Computed values

We ran HSE06 ΔSCF on r2SCAN+rVV10 geometries on an O atom (in C5H3F6O2; bonded to C, and to Si of the surface; accepting an H bond from O) of reacted hexafluoroacetylacetone (enol) (turned into C5H3F6O2 (with H from the slab, on Si)) on Si(100)-(2×1):H with H–Si–Si–H dimers (adsorbate coverage of 0.85 per nm²) (remark: its lab check passed, but had no case like this; other products may be lower) and found that its O 1s XPS binding energy referred to the vacuum level of the surface before adsorption and calibrated to a single measured peak is 537.02 eV.

When Ca/Ta co-substituted rutile TiO₂ (1 Ca and 2 Ta per 16 f.u., each replacing one Ti) (most stable configuration found, fully relaxed cell, P1 symmetry) is calculated with LDA (remark: not checked against measurements; the rutile cell can't hold a distortion that may lower it), the computed band gap is 1.80 eV.

When gaseous WCl2Br2⁺ (doublet, cation of: dibromodichlorotungsten) is calculated with ωB97X-D3(BJ), the Hirshfeld charge of the tungsten atom is 0.57 e, the Hirshfeld charge on each Cl atom is 0.07 e, the Hirshfeld charge on each Br atom is 0.14 e, the Hirshfeld atomic spin population of tungsten is 0.71, the Hirshfeld atomic spin population of each Cl is 0.06 and the Hirshfeld atomic spin population of each Br is 0.08.

When an O atom (bonded to 3 In at 2.09 to 2.13 Å) in a-In-Zn-O (cation ratio In:Zn = 2:1) (defect-free, melt-quenched sample 1) is calculated with LAK on r2SCAN geometries (remark: such values missed their lab check; a learned potential made the glass), the C_Q (e²qQ/h) of ¹⁷O is 3.46 MHz.

We ran r2SCAN ΔSCF on r2SCAN+rVV10 geometries on a Hf atom (bonded to 4 Br, and to 3 O of the surface) of intact adsorbed HfBr4 on amorphous Al₂O₃ bearing 7.2 OH groups per square nanometer (adsorbate coverage of 0.90 per nm²) (remark: its lab check passed, but had no case like this; one small patch, and a learned potential made the glass; the surface is metastable, as it has a lower form; its calibration, in a metal, may not carry over; a bond of the surface opens; less sure for a transition metal in a compound) and found that its Hf 4f7/2 XPS binding energy referred to the vacuum level of the surface before adsorption and calibrated to a single measured peak is 22.11 eV.

When the reactant complex of the gas-phase oxidative addition Ir(EtCp) + HCl → IrH(EtCp)Cl (triplet) is calculated with PW6B95-D3(BJ)//ωB97X-D3(BJ) (remark: not checked against measurements; strong spin-orbit coupling is left out), the enthalpy minus the summed enthalpies of the isolated reactants, all at 298 K is -81.4 kJ mol⁻¹.

When interstitial Si in YAG (Y3Al5O12) (space group Ia-3d) is calculated with r2SCAN with HSE06 band edges (remark: a further charge may be stable; a lower state may be missing), the maximum stable charge state, q_max is 4 e and the lowest thermodynamically stable charge state is 0.00 e.

We ran ωB97M-V//ωB97X-D3(BJ) on the dissociation of gas-phase BS⁺ into B⁺ and S (remark: not checked against measurements) and found that its energy change on dissociation at 0 K is 2.93 eV.

We ran transition-state theory on r2SCAN+rVV10 on one Ne atom in HfSiO₄ (amorphous) (at one cell's limiting aperture, a ring window of 2 Hf, 4 Si and 6 O atoms, centered 1.85 Å from the closest atom of the undeformed glass, nearest contact Ne–O 2.29 Å) (remark: not checked against measurements; a learned potential made the glass; uncertain by an order of magnitude or more; a real film may be far more permeable) and found that its decimal logarithm of the permeability P (mol m⁻¹ s⁻¹ Pa⁻¹) of that simulation cell in the dilute-gas limit at 25 °C is -27.6, its decimal logarithm of the permeability P (mol m⁻¹ s⁻¹ Pa⁻¹) of that simulation cell in the dilute-gas limit at 200 °C is -22.6, its decimal logarithm of the permeability P (mol m⁻¹ s⁻¹ Pa⁻¹) of that simulation cell in the dilute-gas limit at 400 °C is -20.0 and its decimal logarithm of the permeability P (mol m⁻¹ s⁻¹ Pa⁻¹) of that simulation cell in the dilute-gas limit at 900 °C is -17.3.

When the reaction Co(Me-amd)2* → Co(CH3NC(CH3)NCH2)(Me-amd)* + H* on Al/Co-terminated CoAl(110) (Me-amd: N,N'-dimethylacetamidinate) is calculated with harmonic transition-state theory on RPBE//rev-vdW-DF2, the log10 of the forward rate constant in s⁻¹ at 200 °C is 7.0, the log10 of the forward rate constant in s⁻¹ at 300 °C is 8.0, the log10 of the forward rate constant in s⁻¹ at 400 °C is 8.7, the log10 of the backward rate constant in site⁻¹ s⁻¹ at 300 °C and unit coverages is 0.1 and the log10 of the probability of reaction per surface impingement from the gas at 300 °C is -11.1.

We ran r2SCAN-D4//ωB97X-D3(BJ) on gaseous WH2⁺ (sextet, rearranged, cation of: tungsten dihydride) and found that its electronic energy gap (quartet minus sextet) is 0.29 eV.

We ran HSE06 on a threefold-coordinated Si defect (bonded to three Si) to which F is added, near the interface of Si₂N₂O on (001)-oriented Si (distance from interface 2 into the Si: 1.0 Å) (remark: one site in one model; the site was built around H, so may be tight; a lower structure may be missing; not checked against measurements) and found that its energy change on passivation, with atoms exchanged with F₂ molecules and the Fermi level at the centre of the silicon band gap (negative if energy is released) is -4.56 eV and its E(products) − E(reactants) for passivation by HF yielding 1/2 H₂, with εF at silicon midgap is -1.65 eV.

When the Re_Zr defect in baddeleyite (ZrO₂) (μ_tot(q = -2) = 1 μB, μ_tot(q = -3) = 0 μB) is calculated with HSE06 (remark: one charge is never the lowest (negative U); the spin is unsure; such values missed their lab check), the E_rel (q = -2, from the q = -3 geometry) is 1.01 eV and the E_rel (q = -3, from the q = -2 geometry) is 1.06 eV.

We ran transition-state theory on optB88-vdW//r2SCAN+rVV10 on H2 adsorbed on Cu2O(100) with 5.6 bridging OH per nm² (a model of copper's native oxide), carrying the product of RuCp2 → C10H9Ru* + H* (by C-H scission, and then H2O leaves to the gas, taking the surface's OH with it) (surface cell area 1.43 nm², p = 10 Pa) (remark: not checked against measurements; the precursor's own reaction is doubtful) and found that its log₁₀ of the equilibrium fractional surface coverage of the undissociated molecule at 250 °C, reactions excluded is -7.2.

When the conversion of Ti(N(CH₃)₂)(NH₂) + H to Ti(NH₂) + HN(CH₃)₂ (all species adsorbed) on the N/Ti termination of TiN(100) is calculated with harmonic transition-state theory on optB88-vdW//rev-vdW-DF2 (remark: the same calculation in rev-vdW-DF2 missed its lab check on barriers; the saddle is only one stage's, and another may be higher; DFT didn't follow the whole path), the log10 of the forward reaction rate per site in s⁻¹ at unit coverages and 200 °C is -6.9, the log10 of the forward reaction rate per site in s⁻¹ at unit coverages and 300 °C is -3.3, the log10 of the forward reaction rate per site in s⁻¹ at unit coverages and 400 °C is -0.8 and the log10 of the backward rate constant in site⁻¹ s⁻¹ at 300 °C and unit coverages is 8.3.

When a free pair of neutral hydrogen and sodium atoms (lowest-lying state found, taken as positive with the positive pole at Na) is calculated with scalar-relativistic r2SCAN, the μ at 0.05 Å separation is 0.18 D, the μ at 0.07 Å separation is 0.37 D, the μ at 0.1 Å separation is 0.70 D, the μ at 0.125 Å separation is 0.96 D, the μ at 0.15 Å separation is 1.18 D and the μ at 0.2 Å separation is 1.44 D.